Computed values

Crystal & Symmetry & Theory & Mean Bader atomic volume of carbon [Å^3] & Mean Bader atomic volume of hydrogen [Å^3] & Mean Bader atomic volume of boron [Å^3] & Mean Bader atomic volume of phosphorus [Å^3] & Mean Bader atomic volume of oxygen [Å^3] & Mean Bader atomic volume of nitrogen [Å^3] \\
\hline
C10H18BF3NO3PS & P-1 & r2SCAN+rVV10 & 10.7 & 6.2 & 4.5 & 11.0 & 17.8 & 13.0 \\